Q: What does HSE06 hybrid DFT give for a Li dopant on a Ga site adjacent to a Si dopant on a Ga site in beta-gallium sesquioxide (C2/m) (charge +1, spin 1, on the Ga site with 4 O at a mean 1.84 Å and the Ga site with 4 O at a mean 1.84 Å, about C1 symmetry, nucleus: O with 3 Ga at 1.85 to 2.00 Å, 4.93 Å from the atom with the most spin)?
A: The ¹⁷O isotropic hyperfine coupling constant is -16.1 MHz, the anisotropic ¹⁷O hyperfine coupling constant b (A∥ = a + 2b) is -11.2 MHz, the C<sub>Q</sub>(¹⁷O) is 3.50 MHz, the EFG asymmetry parameter η is 0.02, the net spin within the atom's Voronoi cell is 0.127 electrons and the N<sub>s</sub>↑ − N<sub>s</sub>↓ in the atom's PAW sphere is 0.005 electrons.

Task: estimate the HSE06 hybrid DFT result for an Y dopant on an Al site adjacent to the O vacancy in sapphire (aluminum(III) oxide) (charge -1, spin 1/2, about C1 symmetry, nucleus: O with 3 Al at 1.80 to 1.92 Å and 1 Y at 2.27 Å, 2.27 Å from the atom with the most spin).
Answer: ¹⁷O isotropic hyperfine coupling constant -21.5 MHz, anisotropic ¹⁷O hyperfine coupling constant b (A∥ = a + 2b) -4.81 MHz, C<sub>Q</sub>(¹⁷O) 2.92 MHz, EFG asymmetry parameter η 0.47, net spin within the atom's Voronoi cell 0.041 electrons and N<sub>s</sub>↑ − N<sub>s</sub>↓ in the atom's PAW sphere 0.002 electrons

Task: estimate the r²SCAN on HSE06 geometries result for Cr on Zr's site in monoclinic ZrO2 (P21/c) (charge -1, spin 3/2, about C1 symmetry, nucleus: O with 1 Cr at 2.05 Å and 2 Zr at 2.06 to 2.14 Å, 2.05 Å from the atom with the most spin) (remark: in a test radical the isotropic part was over 25% off the all-electron value).
Answer: ¹⁷O isotropic hyperfine coupling constant 1.60 MHz and anisotropic ¹⁷O hyperfine coupling constant b (A∥ = a + 2b) 1.12 MHz

Task: estimate the HSE06 hybrid DFT result for S on O's site next to Sn on Si's site in α-quartz SiO2 (P3221) (charge +3, spin 1/2, about C1 symmetry, nucleus: O with 2 Si at 1.59 to 1.63 Å, 3.91 Å from the atom with the most spin).
Answer: ¹⁷O isotropic hyperfine coupling constant -1.71 MHz, anisotropic ¹⁷O hyperfine coupling constant b (A∥ = a + 2b) -0.80 MHz, C<sub>Q</sub>(¹⁷O) -5.46 MHz, EFG asymmetry parameter η 0.18, net spin within the atom's Voronoi cell 0.004 electrons and N<sub>p</sub>↑ − N<sub>p</sub>↓ in the atom's PAW sphere 0.003 electrons

Q: What does PBEsol on HSE06 geometries give for Mg on Hf's site next to N on O's site in HfO2 (Pca21) (charge +2, spin 1/2, on the O site with 3 Hf at a mean 2.10 Å, about C1 symmetry, nucleus: O with 4 Hf at 2.10 to 2.34 Å, 3.63 Å from the atom with the most spin) (remark: the electron may be partly the host's own)?
A: The ¹⁷O isotropic hyperfine coupling constant is -3.01 MHz, the anisotropic ¹⁷O hyperfine coupling constant b (A∥ = a + 2b) is -1.80 MHz, the C<sub>Q</sub>(¹⁷O) is 0.92 MHz and the net spin within the atom's Voronoi cell is 0.011 electrons.

Q: What does HSE06 hybrid DFT give for an Al dopant on a Mg site adjacent to a B dopant on a Mg site in magnesium monoxide (MgO) (charge +1, spin 1/2, about Cs symmetry, nucleus: O with 1 B at 1.53 Å and 5 Mg at 2.09 to 2.38 Å, 1.53 Å from the atom with the most spin)?
A: The ¹⁷O isotropic hyperfine coupling constant is -62.6 MHz, the anisotropic ¹⁷O hyperfine coupling constant b (A∥ = a + 2b) is -5.98 MHz, the C<sub>Q</sub>(¹⁷O) is -4.30 MHz, the EFG asymmetry parameter η is 0.06, the net spin within the atom's Voronoi cell is 0.043 electrons and the N<sub>s</sub>↑ − N<sub>s</sub>↓ in the atom's PAW sphere is 0.006 electrons.

Task: estimate the PBEsol on HSE06 geometries result for an As dopant on a Ge site adjacent to a Si dopant on a Ge site in rutile germanium(IV) oxide (P4<sub>2</sub>/mnm) (charge 0, spin 1/2, about C2v symmetry, nucleus: O with 2 Ge at 1.87 to 1.90 Å and 1 As at 1.95 Å, 1.95 Å from the atom with the most spin, mean of 2 alike) (remark: this charge is never the stable one).
Answer: ¹⁷O isotropic hyperfine coupling constant -88.7 MHz, anisotropic ¹⁷O hyperfine coupling constant b (A∥ = a + 2b) -12.7 MHz, C<sub>Q</sub>(¹⁷O) 8.23 MHz and net spin within the atom's Voronoi cell 0.083 electrons

Q: What does PBEsol on HSE06 geometries give for a Si antisite on the Hf site adjacent to the Hf vacancy in hafnon (hafnium(IV) silicate) (charge 0, spin 1, about C1 symmetry, nucleus: O with 1 Si at 1.62 Å and 2 Hf at 2.12 to 2.34 Å, 5.22 Å from the atom with the most spin)?
A: The ¹⁷O isotropic hyperfine coupling constant is -2.25 MHz, the anisotropic ¹⁷O hyperfine coupling constant b (A∥ = a + 2b) is -3.45 MHz, the C<sub>Q</sub>(¹⁷O) is 2.91 MHz and the net spin within the atom's Voronoi cell is 0.042 electrons.

Task: estimate the HSE06 hybrid DFT result for a F dopant on an O site adjacent to a W dopant on a Hf site in ordered Hf<sub>0.5</sub>Zr<sub>0.5</sub>O<sub>2</sub> (Pc) (polar orthorhombic phase, Hf and Zr in alternate (001) planes, charge +1, spin 1, on the O site with 2 Hf and 1 Zr at a mean 2.11 Å, about C1 symmetry, nucleus: O with 1 W at 2.06 Å, 1 Hf at 2.15 Å and 2 Zr at 2.18 to 2.29 Å, 2.06 Å from the atom with the most spin).
Answer: ¹⁷O isotropic hyperfine coupling constant 0.76 MHz, anisotropic ¹⁷O hyperfine coupling constant b (A∥ = a + 2b) -2.65 MHz, C<sub>Q</sub>(¹⁷O) -1.69 MHz, EFG asymmetry parameter η 0.89, net spin within the atom's Voronoi cell 0.057 electrons and N<sub>p</sub>↑ − N<sub>p</sub>↓ in the atom's PAW sphere 0.015 electrons